Calculated properties

crystal & symmetry & system & experimental value & method & remark & result \\
\hline
Ca2Al2O5 & Ima2 & (110) surface & - & band alignment in G0W0 (on r2SCAN's bands) & about 2.2 eV more on a face of like energy & ionisation energy by G0W0 at the most stable face 5.78 eV; electron affinity by G0W0 at the most stable face -0.64 eV \\
KSrBi2O6 & I-42m & - & - & DFT-r2SCAN & - & density 7.09 g/cm³; energy above competing phases 16 meV/atom; cohesive energy 4.06 eV/atom; states at Fermi level 0.09 per eV per atom \\
fluorite calcium fluoride & - & - & density 3.2 g/cm³ (fluorite), cohesive energy 1549 kJ/mol (atomization energy of the solid, per formula unit) & DFT-r2SCAN & - & density 3.22 g/cm³; cohesive energy 5.53 eV/atom \\
1T-TiSe2 & P-3m1 & - & - & r2SCAN+rVV10 & - & exfoliation energy 21.2 meV/Å²; exfoliation energy without the dispersion term 5.17 meV/Å² \\
orthorhombic Ga$_{16}$Co$_{47}$Sb & Fmm2 & - & - & DFT-r2SCAN & - & formation energy -0.07 eV per atom \\
zinc-blende BePo & F-43m & - & - & r2SCAN+rVV10 & - & formation energy -0.12 eV per atom \\
HfTiRe & Imma & (001) surface & - & DFT-r2SCAN & - & work function 3.57 eV \\
NbSiO4 & I41/amd & neutral Si vacancy & - & DFT-r2SCAN & - & change of the net moment by a vacancy 4 μB \\
δ-tungsten carbide(10$\bar{1}$0) slab & - & - & - & RPBE & - & adsorption energy of O by RPBE -1.351 eV \\
fcc calcium & Fm$\bar{3}$m & - & bulk modulus 18.4 GPa (0 K) & r2SCAN+rVV10 & - & bulk modulus 18 GPa \\
cubic Co$_{10}$MnB$_{3}$ & Fm$\bar{3}$m & - & - & DFT-r2SCAN & - & elongation of the equilibrium shape 1; flatness of the equilibrium shape 1; mean surface energy of the equilibrium shape 2.489 J/m²; formation energy of a 5 nm particle 0.106 eV per atom; sphericity of the equilibrium shape 0.98 \\
rhombohedral TlNaO$_{2}$ & R$\bar{3}$m & - & - & DFT-r2SCAN & - & volume 13.4 Å³ per atom \\
trigonal Al$_{4}$In$_{2}$O$_{9}$ & P$\bar{3}$c1 & Ni at an interstitial site & - & DFT-r2SCAN & - & volume that one added Ni atom takes up 23.0 Å³; change of the cell's net moment with one Ni atom added 1.06 μB \\
zircon-type lanthanum vanadate & - & - & - & DFT-r2SCAN & - & elongation of the equilibrium shape 1.88; flatness of the equilibrium shape 1; share of the equilibrium shape on its main form of face 69 %; mean surface energy of the equilibrium shape 0.644 J/m²; formation energy of a 5 nm particle -3.212 eV per atom; sphericity of the equilibrium shape 0.82 \\
rhombohedral Ta$_{2}$Sc$_{2}$C$_{3}$ & R$\bar{3}$m & - & - & DFT-r2SCAN & - & formation energy -0.56 eV per atom \\
orthorhombic MgSb$_{2}$Se$_{4}$ & Cmc2$_{1}$ & - & - & DFT-HSE06 & - & calculated band gap 1.64 eV \\
orthorhombic AuNa$_{2}$CsS$_{2}$ & Pnnm & - & - & r2SCAN+rVV10 & - & shear modulus 9 GPa; Young's modulus 25 GPa \\
monoclinic Pt$_{2}$Sc$_{4}$GeAs & Pm & - & - & DFT-r2SCAN & - & density 7.78 g/cm³; energy above competing phases 67 meV/atom; cohesive energy 5.51 eV/atom; states at Fermi level 0.55 per eV per atom \\
orthorhombic GaSrP(001) slab & Pnma & - & - & DFT-r2SCAN & - & work function 3.57 eV \\
tetragonal Pt$_{6}$MnSc(001) slab & P4/mmm & - & - & DFT-r2SCAN & - & surface energy 2.05 J/m² \\
monoclinic Zr$_{6}$Sb$_{2}$N & C2/m & - & - & DFT-PBEsol & - & volume 19.8 Å³ per atom \\
chalcopyrite magnesium germanium phosphide & - & - & MgGeP2 (sphalerite, F-43m): band gap 2.0 eV & DD-RSH-CAM with spin-orbit coupling & - & calculated band gap 2.22 eV \\
trigonal MgY$_{2}$S$_{3}$ & P$\bar{3}$m1 & - & - & DFT-r2SCAN & - & magnetic moment 0.00 μB per atom \\
rhombohedral ScBiS$_{3}$(11$\bar{2}$0) slab & R3c & - & - & the study of adsorption in HSE06 (starting from r2SCAN+rVV10's structures) & - & adsorption energy of CO by HSE06 -0.51 eV \\